DFT results

| compound | symmetry | case | method | remark | result |
|---|---|---|---|---|---|
| PtSi4C4Sn | P3m1, no. 156 | +1.5% biaxial strain in the (11-20) plane, other dimensions held | PET-OMat-S (machine-learned potential) | - | lowest ω_opt(Γ) (< 0 if imaginary) 53.56 cm-1 |
| MnCo2Pb3 | Cmmm, no. 65 | - | HSE06 | - | calculated band gap Eg 0.00 eV |
| W5NbAl2 | P-4m2 | - | r2SCAN | - | volume per atom 15.6 Å3/atom |
| RhNiZn2 | P4/mmm, no. 123 | - | HSE03 | without LO-TO splitting | highest Γ-point phonon frequency 267 cm-1 |